Calculated properties

chalcopyrite CuGaTe2 in I-42d, no. 122
functional: GGA-PBEsol
volume: 26.8 Å³ per atom